[the Wannier-Mott model (on r2SCAN's masses and permittivity)] InCl [Cmcm]: theoretical binding energy of the exciton that the optical gap counts = 0.08 eV